Simulation summary

ZrVB4 (P6/mmm) / DFT (PBEsol) / reflectance at 589 nm 48.11 % / index of refraction at 589 nm 2.644 / index of refraction at 193 nm 2.267 / imaginary refractive index (193 nm) 1.576
cubic Rb2PoBr6 (111) surface (Fm-3m), film thickness 6.2 Å / hybrid DFT (HSE06) / calculated bandgap energy 3.57 eV
rhombohedral ScInSe2 (R3m), Br incorporated on the Se sublattice (site 2 of 2), sublattice concentration 1/14 / DFT (r2SCAN) / substitution energy E_sub -0.10 eV
B2 TiRu (Pm-3m), Sn substituting for Ti, 1 in 16 / DFT (r2SCAN) / substitution energy E_sub 0.97 eV
monoclinic MgCdHgTe3 (Cm) / SCAN+rVV10 / directionally averaged hole effective mass (harmonic mean) 0.188 m_e
monoclinic ScSb3Se4Te2 (Pm) / r²SCAN+D3(BJ)-ATM+SOC / CBM effective mass 0.31 m_e
tetragonal CaRhGe3 (I4mm), Zr incorporated on the Ca sublattice, sublattice concentration 1/5 / hybrid DFT (HSE06) / substitution energy E_sub 0.56 eV
tetragonal Y3Al2 (P4/mbm), neutral vacancy on the Y sublattice (4-fold site), 30-atom supercell, Al-rich conditions / DFT (r2SCAN) / ΔEf 1.63 eV